Simulation summary

The recoil ejection of Cl from the surface of initially clean asymmetric-dimer Si(100)-p(2×2) with HCl added to a coverage of 0.8 × 10¹⁴ cm⁻² (outermost Cl atom with 1 Cl-Si bond to the surface, 5.064 eV recoil along the outward surface normal, 1.18 nm² cell, 0 K, single trajectory) was studied in r2SCAN molecular dynamics, where its Cl height change z(10.14 fs) − z(0) equals 0.51 Å, its Cl height change z(22.36 fs) − z(0) equals 1.04 Å, its Cl height change z(35.56 fs) − z(0) equals 1.52 Å, its Cl height change z(53.16 fs) − z(0) equals 2.02 Å and its Cl height change z(75.16 fs) − z(0) equals 2.52 Å. The recoil ejection of Cl from the surface of Si0.5Ge0.5(100)-(2×1), with one Cl on each dimer atom (kick along the outward normal to the Cl atom, which has 1 Cl-Ge bond to the surface and is outermost, 1.22 nm² cell at 0 K, one trajectory after a recoil of 4.012 eV) was studied in r2SCAN molecular dynamics, where its Cl height change z(13.2 fs) − z(0) equals 0.58 Å, its Cl height change z(25.19 fs) − z(0) equals 1.02 Å, its Cl height change z(43.29 fs) − z(0) equals 1.55 Å, its Cl height change z(66.33 fs) − z(0) equals 2.05 Å and its Cl height change z(94.15 fs) − z(0) equals 2.53 Å. Within r2SCAN molecular dynamics, the recoil ejection of Cl from the surface of initially bare TiN(100), then modified (N replaced by 3 Cl: 1.4 per nm²) (kick along the outward normal to the Cl atom, which has 4 Cl-Ti bonds to the surface and lies 0.95 Å below the highest atom, 0.71 nm² cell at 0 K, one trajectory after a recoil of 4.784 eV) (remark: the fragment may still share charge with the slab where its flight was stopped) is found to have a Cl height change z(10.17 fs) − z(0) of 0.51 Å, a Cl height change z(21.81 fs) − z(0) of 1.05 Å, a Cl height change z(35.2 fs) − z(0) of 1.58 Å, a Cl height change z(48.24 fs) − z(0) of 2.02 Å, a Cl height change z(65.08 fs) − z(0) of 2.51 Å and a Cl height change z(87.53 fs) − z(0) of 3.06 Å.